Simulation summary

HfSnO4 (#88) by PBE (remark: doubtful: it includes the strain energy of another functional's geometry) -> relative energy E_rel (reference: P-4m2 structure) -17.78 meV per atom